Calculated properties

NaLi₂BO₃ (Pmmn, orthorhombic), element: Li; r2SCAN; decrease in cell volume on removing the least strongly bound Li atom: 35.8 Å3; M_tot(cell with one Li atom removed) − M_tot(pristine cell): 0.99 μB
LiNd₂RuO₆ (P2₁/c, monoclinic); r2SCAN (remark: 4f moments left out); decrease in cell volume on removing the least strongly bound Li atom: -3.9 Å3; M_tot(cell with one Li atom removed) − M_tot(pristine cell): 0.54 μB